First-principles data

| Compound | Space group | System | Theory | Remark | Result |
|---|---|---|---|---|---|
| PtAg3 | Pm-3m | - | LDA | - | density of states within about 0.4 eV of the Fermi level 0.325 states/eV per atom |
| orthorhombic PbCdSn2Se4 | Pmmm | - | AM05 | - | lowest optical phonon at the zone centre (negative if imaginary) -31.67 cm⁻¹ |
| trigonal Cd3Hg3Se5Te | P3m1 | -0.5% biaxial strain in the (10-10) plane | HISS | - | theoretical band gap 0.32 eV |
| tetragonal TiSnO4 | I-4m2 | - | PBEsol | doubtful: two programs disagree under PBEsol | static dielectric constant 50.1 |
| hexagonal WPtMo2S8 | P-6m2 | - | GFN1-xTB (tight binding) | doubtful: it relaxed to a cell whose proportions differ from the given one's by over 8% | lowest optical phonon at the zone centre (negative if imaginary) -121.8 cm⁻¹ |
| tetragonal Nb3Te2 | I4/mmm | - | HSE06+D3(BJ) | - | theoretical band gap 0.00 eV |
| ScZr4Mg | Cmmm | - | PBEsol | without LO-TO splitting | highest zone-center phonon 263 cm⁻¹ |
| monoclinic BaSr3Mg2As2P2 | Cm | - | WC | doubtful: it includes the strain energy of another functional's geometry | formation energy -1.06 eV per atom |
| tetragonal Ta2NbSi2 | P4/mbm | - | PBEsol | - | elastic constant C33 311.9 GPa; elastic constant C44 148.3 GPa; Poisson's ratio (Hill average) 0.260; longitudinal speed of sound in a polycrystal 5.910 km/s; transverse speed of sound in a polycrystal 3.365 km/s; elastic Debye temperature 446.3 K |
| monoclinic GaB3N4 | Cm | - | PET-OMAD-S (machine-learned potential) | - | bulk modulus 299 GPa |
| trigonal KScTe2 | P-3m1 | - | PET-OMAD-S (machine-learned potential) | - | lowest optical phonon at the zone centre (negative if imaginary) 88.93 cm⁻¹ |
| ScPdZnSn | F-43m | - | WC | - | density of states within about 0.2 eV of the Fermi level 0.453 states/eV per atom; mean Fermi velocity 6.250 10⁵ m/s |